First-principles data

Y3Sc3RhPbSi (P-6, no. 174), biaxially strained by -2.4% in the (0001) plane by vdW-DF3-opt2 -> E_strain 9.015 meV/atom, average in-plane stress (tensile positive) -2.436 GPa
Y3PdNiCuSi3 (P-6, no. 174), biaxially strained by +2.4% in the (0001) plane by CHGNet 0.3.0 (machine-learned potential) -> E_strain 3.783 meV/atom, average in-plane stress (tensile positive) 1.254 GPa
Cd3SSe2 (P3m1, no. 156), +1.2% axial strain in the [0001] direction by DFT (r2SCAN) -> E_strain 0.674 meV/atom, uniaxial stress (tension positive) 0.738 GPa
zinc polonide (P63mc, no. 186), +3% biaxial (0001) strain at constant perpendicular cell length by BLYP -> E_strain 12.72 meV/atom, average in-plane stress (tensile positive) 1.868 GPa
FeCoPtNi (P2/m, no. 10), +2% biaxial (100) strain at constant perpendicular cell length by DFT (PBEsol) (remark: doubtful) -> E_strain 15.22 meV/atom
Nb7Mo (P4/mmm, no. 123), biaxially strained by +1.5% in the (110) plane by PET-MAD-S 1.6 (machine-learned potential) -> E_strain 2.167 meV/atom, average in-plane stress (tensile positive) 1.445 GPa
TiPdGe (Pnma, no. 62), +1% [001] uniaxial strain, lateral dimensions fixed by DFT (r2SCAN) -> E_strain 1.293 meV/atom, uniaxial stress (tension positive) 2.846 GPa
Pd5Ag (C2/m, no. 12), biaxially strained by +2% in the (001) plane by DFT (r2SCAN) (remark: doubtful) -> E_strain 9.424 meV/atom
GaAl6NAs6 (Cm, no. 8), +2.4% [100] uniaxial strain, lateral dimensions fixed by MACE-MPA-0 (machine-learned potential) -> E_strain 3.982 meV/atom, uniaxial stress (tension positive) 2.478 GPa
PbSnMgTe3 (Imm2, no. 44), +3% biaxial (100) strain at constant perpendicular cell length by vdW-DF2 -> E_strain 11.00 meV/atom, average in-plane stress (tensile positive) 1.496 GPa
NbW3Mo (Fmm2), +1% uniaxial strain along [010] by DFT (r2SCAN) (remark: doubtful) -> E_strain 1.430 meV/atom
B2 IrAl, biaxially strained by +0.75% in the (111) plane by r²SCAN+rVV10 -> E_strain 2.306 meV/atom, average in-plane stress (tensile positive) 3.670 GPa